Simulation summary

- AcZnPO (space group P4/nmm), (100) slab, 14.3 Å film: r²SCAN E$_{vac}$ − E$_{CBM}$ 2.60 eV